{"compound": "Si3CO8", "space_group": "C2", "system": "+0.75% biaxial strain in the (001) plane", "method": "PBEsol", "average electron effective mass [m_0]": 0.53}
{"compound": "cubic SnSiO₃", "space_group": "Pm3̄m, No. 221", "method": "r2SCAN", "C44 [GPa]": 214.4, "Poisson's ratio (Hill)": 0.259, "aggregate compressional wave velocity V_P [km/s]": 7.887, "transverse elastic wave velocity in the polycrystal [km/s]": 4.497, "elastic Debye temperature θ_D [K]": 691.8}
{"compound": "Ge2HfZrO6", "space_group": "P4/mmm", "method": "PBEsol", "cell volume per atom [A^3/atom]": 14}
{"compound": "rhombohedral InAlPSb", "space_group": "R3m, No. 160", "system": "biaxial ε_∥ = -2%, (0001) plane", "method": "SevenNet-l3i5 (machine-learned potential)", "remark": "without LO-TO splitting", "highest phonon wavenumber at q = 0 (without LO–TO splitting) [cm-1]": 422}